First-principles data

| compound | space group | case | method | result |
|---|---|---|---|---|
| Al4Co | Cmmm | - | mBEEF | density of states within about 0.2 eV of the Fermi level 0.265 states/eV per atom |
| PbZrO3 | R-3 | +1.5% uniaxial strain along [0001] | N12-SX | theoretical band gap 4.05 eV |
| Au7Pt | I4/mmm | - | EAM (force field) | volume 16.7 Å³ per atom |
| MnPd5 | Amm2 | +1.5% uniaxial strain along [100] | GGA-PBEsol | longest distance from Pd to its first shell of neighbours 2.764 Å; mean transverse strain -0.456 % |